Calculated properties

LaBiIn2O6 (Pmn21) by HSE → net magnetic moment μ 0.00 μB per atom
Sr4WO7 (P21) by HSE → ΔH$_{f}$ -2.74 eV/atom
ω-hafnium by r²SCAN → net magnetic moment μ 0.00 μB per atom
BaHf$_{2}$ZrN$_{4}$ (R$\bar{3}$m) by r²SCAN → net magnetic moment μ 0.00 μB per atom
Mg$_{7}$Zn$_{2}$As$_{2}$Te$_{6}$ (P$\bar{4}$m2) by r2SCAN+rVV10 → G-modulus 19 GPa, elastic modulus (E) 50 GPa
La3Bi5O8I4Cl4 (Cmm2) by DD-RSH-CAM with spin-orbit coupling → calculated energy gap 3.19 eV
uranium nitride (R$\bar{3}$m) by r2SCAN+rVV10 → net magnetic moment μ 0.00 μB per atom
BaHgCd2ZnTe5 (P212121) by r2SCAN+rVV10 → calculated energy gap 0.95 eV
TlIn(BO$_{3}$)$_{2}$ (R32) by HSE → calculated E$_{g}$^dir 3.65 eV, calculated band-gap energy (incl. SOC) 3.05 eV, ρ 6.62 g/cm³, formation energy ΔE$_{cp}$ relative to the most competing phases 1 meV per atom
Ti$_{7}$In$_{2}$Ga$_{2}$B$_{8}$ (Pmn2$_{1}$) by r²SCAN → ΔH$_{f}$ -0.82 eV/atom
Mg$_{2}$HfN$_{3}$ (C2/m) by r²SCAN → compression modulus 171 GPa
BaSnTeO$_{6}$ (P312) by r²SCAN → G-modulus 41 GPa, elastic modulus (E) 108 GPa
lanthanum monoxide (P$\bar{3}$m1) by r2SCAN+rVV10 → calculated energy gap 0.27 eV [expt.: LaO (NaCl type, Fm-3m): band gap 0 eV (metallic, no gap)]
NaLiSr$_{4}$Co$_{16}$Al$_{12}$Si$_{4}$ (P4mm) by r²SCAN → ρ 4.88 g/cm³, formation energy ΔE$_{cp}$ relative to the most competing phases 26 meV per atom, atomisation energy per atom 4.32 eV/atom, DOS at E$_{F}$ 0.25 per eV per atom
LaBi$_{3}$O$_{6}$ (Ia$\bar{3}$) by r²SCAN → average volume per atom 17.5 Å3/atom
HfNb$_{9}$C$_{2}$P$_{7}$SBr (R3m) by r2SCAN+D4 → ρ 6.83 g/cm³, formation energy ΔE$_{cp}$ relative to the most competing phases 29 meV per atom
double perovskite barium indium tantalate by r²SCAN → G-modulus 89 GPa, elastic modulus (E) 226 GPa
SrCu$_{4}$Al (Cmmm) by r²SCAN → compression modulus 86 GPa
Li2HfI6 (R-3), (0001) surface by HSE06, with the vacuum from r2SCAN+rVV10 → E$_{vac}$ − E$_{VBM}$ (HSE06) 6.59 eV, HSE06 electron affinity of the most stable surface 3.72 eV
Ge(SeO$_{3}$)$_{2}$ (Pa$\bar{3}$) by r2SCAN+rVV10 → net magnetic moment μ 0.00 μB per atom
K$_{4}$Hf$_{3}$Ti$_{9}$N$_{16}$ (Pm), compare: mixture by GGA-PBEsol → V$_{PBEsol}$ 11.50 Å3/atom, PBEsol formation energy -1.466 eV/atom
NaLi$_{2}$In$_{4}$Rh$_{5}$F$_{30}$ (P$\bar{3}$) by r²SCAN → G-modulus 28 GPa, elastic modulus (E) 69 GPa
Ca7Bi2SiO6 (Cmcm) by r²SCAN → G-modulus 37 GPa, elastic modulus (E) 92 GPa
Mg$_{3}$B$_{2}$N$_{4}$ (P4$_{2}$/nnm), (110) surface plane by r²SCAN (remark: may be polar) → surface energy per unit area 0.97 J m⁻²